Simulation summary

[r2SCANh] TlBrO3 in R3m: calculated smallest direct band-gap energy E_g,dir = 5.13 eV, calculated band-gap energy (incl. SOC) = 4.64 eV, theoretical density = 6.22 g/cm³, energy above the lowest-energy combination of other phases = 245 meV atom⁻¹
[r2SCAN+U] yttrium molybdenum oxide (YMo3O6) in R3: calculated smallest direct band-gap energy E_g,dir = 3.50 eV
[r2SCAN+rVV10] mercury gallium telluride in Cmce: calculated smallest direct band-gap energy E_g,dir = 1.12 eV
[DFT (PBE)] HfWO5 in Cmcm: calculated smallest direct band-gap energy E_g,dir = 3.20 eV
[HSE06 hybrid DFT] mercury technetium oxide (Hg3Tc2O8) in P-1: calculated smallest direct band-gap energy E_g,dir = 2.16 eV
[HSE06 hybrid DFT] Y2LuO4I in C2/m: calculated smallest direct band-gap energy E_g,dir = 5.54 eV, theoretical density = 6.46 g/cm³
[HSE06 hybrid DFT] Rb5S2Cl in P2_12_12_1: calculated smallest direct band-gap energy E_g,dir = 3.03 eV
[r2SCAN+D4] Lu2Te3 in Fddd: calculated smallest direct band-gap energy E_g,dir = 0.86 eV
[HSE06 hybrid DFT] barium copper arsenide (BaCuAs) in P6_3/mmc: calculated smallest direct band-gap energy E_g,dir = 0.73 eV
[HSE06 hybrid DFT] T′-La2CuO4 in I4/mmm: calculated smallest direct band-gap energy E_g,dir = 2.63 eV, theoretical density = 6.72 g/cm³, energy above the lowest-energy combination of other phases = -4 meV atom⁻¹; vs measured: La2CuO4 (Cmce): density 7.03 g/cm³ (single crystal, annealed in N2)
[r2SCAN0] cesium lanthanum chloride (Cs3LaCl6) in R3: calculated smallest direct band-gap energy E_g,dir = 7.59 eV, theoretical density = 2.95 g/cm³, energy above the lowest-energy combination of other phases = 32 meV atom⁻¹
[HSE06 hybrid DFT] lead(II) metasilicate in P2_12_12_1: calculated smallest direct band-gap energy E_g,dir = 4.82 eV